| crystal | case | theory | remark | initial-state O 1s core-level binding energy shift relative to the O average in the defect-free film [eV] | initial-state contribution to the O 1s binding energy shift, referenced to the same atom with no defect present [eV] |
|---|---|---|---|---|---|
| amorphous In-Ga-Zn oxide (In:Ga:Zn = 10:1:1) | O atom (bonded to 3 In; 2.73 Å from the defect) at interstitial H (charge -1; as H on metal; nearest metals In at 1.9 Å, In at 2.0 Å, Ga at 2.8 Å, Ga at 3.0 Å and In at 3.1 Å) | r2SCAN | not checked against measurements; a learned potential made the glass; usually not the lowest form at this charge; without the cell's charged background, about 0.2 eV higher per unit of positive charge; with the core hole its sign may differ | 0.28 | -0.24 |